DFT results

The (111) surface of fluorite-type CoSi2 (Fm-3m) (12.3 Å film) was studied in DFT-PBEsol, where its average nearest-neighbor distance equals 2.282 Å, its extent of the slab's atomic coordinates along the surface normal equals 10.46 Å and its closest atom–atom distance equals 2.266 Å.
Within DFT-PBEsol, a (110) thin film of SnSeS (~8 Å slab cut parallel to the {100} planes of the cubic parent structure) is found to have a theoretical electronic band gap of 0.67 eV.
Within DFT-PBE, the (010) surface plane of yttrium chloride (Y₂Cl₃) (C2/m) (3.8 Å thin film) is found to have an ionization potential of 3.01 eV.
Within HSE06@PBE, the (110) surface plane of indium phosphide (InP) (12.6 Å thin film) is found to have an EA of 4.01 eV. Measurements on the (110) surface of InP (F-43m) find an electron affinity of 4.38 eV (single crystal, (110) face, photoelectric threshold minus gap).
Zr substituting for Sc (Zr_Sc) (site 1 of 2) in ordered ScIn₀.₅Al₀.₅O₃ (R3) (1 out of 8) was studied in DFT-PBEsol, where its lattice parameter a equals 5.288 Å, its length of lattice vector c equals 13.76 Å, its average bond length at the dopant site (6 nearest neighbors) equals 2.091 Å and its relative change in mean atomic volume equals 1.137 %.
Within DFT-PBE, Ta₆C₂N (11-20) (P312) (8.1 Å thin film) (remark: doubtful: the cell's symmetry or starting geometry may have kept it from a lower structure) is found to have a specific surface energy of 3.47 J m-2.
Within DFT-PBE, a neutral P-on-Ga antisite defect (P_Ga) (site 3 of 6) in Ga₃PAs₂ (P3m1) (36-site supercell, all Δμ = 0 relative to the elemental phases) is found to have a ΔEf of 2.39 eV.
Within SevenNet-0+D3(BJ) (machine-learned potential), a sheet of BiTeCl (P63mc) (1 layer) is found to have an E_f of -0.59 eV atom⁻¹.
Within DFT-PBE, ordered In₀.₅Al₀.₅P (P3m1) is found to have a volume per atom of 23.5 Å^3/atom.
Within DFT (LDA), a nanosheet of ordered Mo₀.₅W₀.₅S₂ (C2/m) (thickness of 2 layers) is found to have an ionization potential of 5.58 eV.
Within LDA (VWN), Fe substituting for Mo (Fe_Mo) in 3R-MoTe₂ (25% Fe doping) is found to have a cell spin magnetic moment of 2 Bohr magnetons and a max. atomic spin moment ms of 1.918 Bohr magnetons.
Within DFT-PBE, intermetallic Fe₂PtPd (110) (Pmmm) (6.6 Å thin film) is found to have a vacuum work function of 4.86 eV.
Within PET-OMat-S (machine-learned potential), a neutral P-on-As antisite defect (P_As) (site 2 of 3) in Al₅GaNP₂As₃ (Cm) (36-site supercell, all Δμ = 0 relative to the elemental phases) is found to have a ΔEf of -0.33 eV.
Within DFT-PBE, the (10-10) surface plane of indium nitride (InN) (6.2 Å thin film) is found to have an ionization potential of 5.20 eV.
intermetallic Ag₃Pd (111) (Pm-3m) (4.7 Å thin film) was studied in RPBE, where its vacuum work function equals 4.48 eV.
Within WC, ordered MnGa₀.₅Al₀.₅ (110) (Pmmm) (13.0 Å thin film) is found to have a vacuum work function of 4.64 eV.
Within DFT-r2SCAN, Bi substituting for Nb (Bi_Nb) in a sheet of niobium tungsten selenide (NbWSe₄) (16.7% Bi doping) is found to have a vacuum work function of 5.47 eV.
intermetallic Ni₂Ga₃ (P-3m1) was studied in DFT-PBEsol, where its average DOS within approximately ±0.2 eV of the Fermi level equals 0.282 states/eV per atom.
Within PBE+D3(BJ), a nanosheet of β-InSe (thickness of 3 layers) is found to have a cleaving energy of 0.29 J m-2.
The (010) surface plane of titanium vanadium silicide (TiVSi₄) (Amm2) (3.5 Å thin film) was studied in AM05, where its average DOS within approximately ±0.2 eV of the Fermi level equals 1.244 states/eV per atom.
Zn substituting for Fe in VFe2Al (Immm) (under +2% of biaxial strain in the (110) plane, 12.5% Zn) was studied in DFT-PBE, where its lattice parameter a equals 4.022 Å, its lattice parameter b equals 4.125 Å, its length of lattice vector c equals 5.833 Å, its average bond length at the dopant site (8 nearest neighbors) equals 2.544 Å and its relative change in mean atomic volume equals 1.267 %.
theta-Al₂Cu (101) (9.4 Å thin film) was studied in DFT-PBEsol, where its average nearest-neighbor distance equals 2.493 Å, its extent of the slab's atomic coordinates along the surface normal equals 8.121 Å and its closest atom–atom distance equals 2.425 Å.
Ag substituting for Pt (site 3 of 4) in Pt4GeSi3 (Pm) (1 in 16) was studied in PET-OMat-S (machine-learned potential), where its energy of substitution equals 1.89 eV.
Ti4MoN5 (C2/m) was studied in DFT-PBEsol, where its theoretical electronic band gap equals 0.00 eV.